Computed values

* In2Au (space group Fm-3m), -3% (001) biaxial strain, out-of-plane dimension fixed: PBEsol (remark: doubtful) energy relative to the unstrained cell 21.41 meV/atom
* rock-salt titanium(III) nitride (space group Fm-3m), +1% (110) biaxial strain, out-of-plane dimension fixed: SevenNet-0 (machine-learned potential) energy relative to the unstrained cell 4.027 meV/atom, mean in-plane stress, positive in tension 6.593 GPa
* TiSi2C3 (space group P3m1), under biaxial strain of -1.5% in the (0001) plane: PET-OMat-S (machine-learned potential) energy relative to the unstrained cell 7.287 meV/atom, mean in-plane stress, positive in tension -7.006 GPa
* sodium indate (NaInO2) (space group R-3m), [0001] axis strained by +1%, remaining dimensions unchanged: LDA energy relative to the unstrained cell 0.594 meV/atom, uniaxial stress, positive in tension 1.574 GPa
* magnesium germanium nitride (MgGeN2) (space group P3m1), under biaxial strain of +0.8% in the (0001) plane: WC energy relative to the unstrained cell 1.242 meV/atom, mean in-plane stress, positive in tension 2.443 GPa
* marcasite ferrous disulfide (space group Pnnm), +1.5% [001] uniaxial strain: LDA energy relative to the unstrained cell 2.750 meV/atom, uniaxial stress, positive in tension 4.514 GPa
* D022 Ga3Nb, under biaxial strain of -1.5% in the (001) plane: PET-OMat-S (machine-learned potential) energy relative to the unstrained cell 6.965 meV/atom, mean in-plane stress, positive in tension -4.704 GPa
* Ta2NbN3 (space group R32), +3.6% biaxial strain in the (0001) plane: MACE-MPA-0 (machine-learned potential) energy relative to the unstrained cell 68.64 meV/atom, mean in-plane stress, positive in tension 26.70 GPa
* hexagonal La2O3 (space group P-3m1), -2.4% uniaxial strain along [0001]: LAK energy relative to the unstrained cell 3.112 meV/atom, uniaxial stress, positive in tension -2.134 GPa
* GaBAs2 (space group R3m), under biaxial strain of +0.8% in the (0001) plane: PET-OMat-S (machine-learned potential) energy relative to the unstrained cell 1.261 meV/atom, mean in-plane stress, positive in tension 1.322 GPa
* hcp Li (space group P63/mmc), +3% uniaxial strain along [0001], other dimensions held: PBE (remark: doubtful: the k-mesh, or the interpolation on it, may be too coarse) energy relative to the unstrained cell 2.144 meV/atom, uniaxial stress, positive in tension 1.207 GPa
* GaScN2 (space group P3m1), under biaxial strain of -3% in the (0001) plane: RPBE energy relative to the unstrained cell 19.16 meV/atom, mean in-plane stress, positive in tension -7.847 GPa
* 3C-carborundum (space group F-43m), +2% [110] uniaxial strain: Vashishta (force field) energy relative to the unstrained cell 4.153 meV/atom, uniaxial stress, positive in tension 6.359 GPa
* zinc-blende cadmium(II) telluride (space group F-43m), under biaxial strain of +1% in the (001) plane: PET-MAD-S 1.6+D3(BJ) (machine-learned potential) energy relative to the unstrained cell 0.555 meV/atom, mean in-plane stress, positive in tension 0.264 GPa
* AlBAs2 (space group R3m), under biaxial strain of -1.5% in the (0001) plane: PET-OMAD-S (machine-learned potential) energy relative to the unstrained cell 4.508 meV/atom, mean in-plane stress, positive in tension -2.720 GPa
* antifluorite Na2S (space group Fm-3m), +2% biaxial strain in the (001) plane, other dimensions held: MACE-MPA-0+D3(BJ) (machine-learned potential) energy relative to the unstrained cell 4.511 meV/atom, mean in-plane stress, positive in tension 1.544 GPa
* wurtzite gallium mononitride, under biaxial strain of -0.75% in the (0001) plane: CHGNet 0.3.0+D3(BJ) (machine-learned potential) energy relative to the unstrained cell 1.133 meV/atom, mean in-plane stress, positive in tension -2.377 GPa
* orthorhombic silicon(IV) sulfide, [100] axis strained by +3.6%, remaining dimensions unchanged: PBE+D3(BJ) energy relative to the unstrained cell 0.832 meV/atom, uniaxial stress, positive in tension 0.490 GPa
* B1 magnesium monosulfide, [001] axis strained by +3%, remaining dimensions unchanged: r2SCAN energy relative to the unstrained cell 6.660 meV/atom, uniaxial stress, positive in tension 3.803 GPa
* zinc-blende ZnSe (space group F-43m), under biaxial strain of +1% in the (001) plane: PET-OMat-S+D3(BJ) (machine-learned potential) energy relative to the unstrained cell 1.023 meV/atom, mean in-plane stress, positive in tension 0.724 GPa
* AlInScN3 (space group P3m1), +3% [0001] uniaxial strain: PET-OMat-S (machine-learned potential) energy relative to the unstrained cell 11.52 meV/atom, uniaxial stress, positive in tension 11.23 GPa
* fcc aluminium, +1.6% (111) biaxial strain, out-of-plane dimension fixed: EAM (force field) energy relative to the unstrained cell 4.673 meV/atom, mean in-plane stress, positive in tension 2.761 GPa
* zinc-blende aluminium arsenide (space group F-43m), +1.5% (110) biaxial strain, out-of-plane dimension fixed: PBE energy relative to the unstrained cell 5.177 meV/atom, mean in-plane stress, positive in tension 2.322 GPa
* layered lithium cobalt dioxide (space group R-3m), under biaxial strain of +2.4% in the (0001) plane: PET-OMat-S (machine-learned potential) energy relative to the unstrained cell 10.73 meV/atom, mean in-plane stress, positive in tension 8.651 GPa
* wurtzite AlN (space group P63mc), -1.5% uniaxial strain along [11-20]: PET-OMAD-S (machine-learned potential) energy relative to the unstrained cell 2.373 meV/atom, uniaxial stress, positive in tension -4.852 GPa
* SiSn (space group P-6m2), under biaxial strain of -1.6% in the (0001) plane: LDA energy relative to the unstrained cell 6.768 meV/atom, mean in-plane stress, positive in tension -2.650 GPa
* GeSiC2 (space group P-4m2), under biaxial strain of -1% in the (100) plane: PET-OMat-S+D3(BJ) (machine-learned potential) energy relative to the unstrained cell 3.451 meV/atom, mean in-plane stress, positive in tension -5.062 GPa
* rock-salt yttrium monoarsenide (space group Fm-3m), under biaxial strain of -3% in the (001) plane: PBEsol energy relative to the unstrained cell 32.26 meV/atom, mean in-plane stress, positive in tension -7.852 GPa
* cooperite (platinous sulfide), +1% [001] uniaxial strain: optB88-vdW energy relative to the unstrained cell 1.053 meV/atom, uniaxial stress, positive in tension 1.773 GPa
* B2NAs (space group P-4m2), under biaxial strain of +1% in the (001) plane: optB86b-vdW energy relative to the unstrained cell 2.424 meV/atom, mean in-plane stress, positive in tension 4.098 GPa
* rock-salt NaF (space group Fm-3m), +0.5% biaxial strain in the (001) plane: PBEsol energy relative to the unstrained cell 0.185 meV/atom, mean in-plane stress, positive in tension 0.550 GPa
* zinc-blende aluminum monophosphide, under biaxial strain of -1% in the (001) plane: GFN1-xTB (tight binding) energy relative to the unstrained cell 1.366 meV/atom, mean in-plane stress, positive in tension -1.050 GPa